{"compound": "Al5PtCu4", "space_group": "P4/mmm", "method": "PET-MAD-S 1.6 (machine-learned potential)", "volume [Å3/atom]": 13.3}
{"compound": "NbPbNO2", "space_group": "I4cm", "method": "SevenNet-0 (machine-learned potential)", "volume [Å3/atom]": 14.2}
{"compound": "PbOsBe", "space_group": "I4mm", "method": "HSE06", "volume [Å3/atom]": 15.7}
{"compound": "Ga6P5Sb", "space_group": "P3m1", "method": "PET-OMat-S (machine-learned potential)", "volume [Å3/atom]": 22.2}
{"compound": "Ga3PtLa", "space_group": "Fmm2", "method": "HSE06", "volume [Å3/atom]": 20.2}
{"compound": "Au3BaSi", "space_group": "R3m", "method": "HSE12s", "volume [Å3/atom]": 23.4}
{"compound": "Nb2TiSi2C5", "space_group": "P3m1", "method": "MS-PBEl", "volume [Å3/atom]": 12.5}
{"compound": "Be2CdHgSe4", "space_group": "I-4", "method": "PBEsol", "volume [Å3/atom]": 21.8}